Q: What does RPBE ΔSCF on r2SCAN+rVV10 geometries give for a C atom (bonded to 3 H and C; one of 2 alike) of gaseous tricarbonyl(2,3-dimethylbutadiene)ruthenium (Ru(dmbd)(CO)3) (one molecule in free space) (remark: its lab check passed, but lacked some of these elements)?
A: The carbon 1s ionisation energy referred to the vacuum level and calibrated against one measured line is 290.82 eV and the C 1s binding energy shift relative to C bonded to 4 H in gas-phase CH4 is -0.02 eV.

Q: What does optB88-vdW//r2SCAN+rVV10 give for the reaction [C2H5O]* + MoCl5 → Cl* + [C2H5O]MoCl4 at a full inhibitor layer of ethanol (bound by EtOH + OH* → C2H5O* + H2O; 4.7 per nm²), less one molecule per cell, on amorphous Ta2O5 with 4.7 OH/nm² (1.27 nm² periodic slab model) (remark: not checked against measurements; in the adsorbed product the ligand only bridges to the surface; one patch of a glass that a learned potential made; the slab has a lower form)?
A: The energy of the adsorbed products relative to the separated reactants is -1.37 eV.

Q: What does HSE06 + Boltzmann transport with a constant mean free path give for L21 Cu2InLu (r2SCAN lattice parameters and atomic positions) (remark: the same calculation in r2SCAN missed its lab check; the mean Hall coefficient's sign depends on the scattering that is assumed)?
A: The ordinary Hall coefficient R_0 in the weak-field limit at 295 K (negative for electron-like carriers) is -0.145 ×10⁻¹⁰ m³/C.

Q: What does PBE0-D3(BJ)//ωB97X-D3(BJ) give for formation of the CF3OCFCF⁺ fragment ion via e⁻ + CF3OCF=CF2 → CF3OCFCF⁺ + F + 2e⁻ in the gas phase (parent molecule: perfluoro(methyl vinyl ether)) (remark: a ground state's spin is unsure)?
A: The thermodynamic energy threshold E_thr at 0 K is 14.73 eV.